First-principles data

## NbVSi(001) surface in Pnma, no. 62, 15.7 Å thin film
HSE06 results
mean density of states in a window of roughly ±0.2 eV centred on EF: 0.395 states/eV per atom

## CaRh3Sn2 in P6mm, no. 183, substitutional lanthanum impurity at the calcium site, 1 in every 6 substituted
r2SCAN+rVV10+SOC results
mean density of states in a window of roughly ±0.4 eV centred on EF: 0.460 states/eV per atom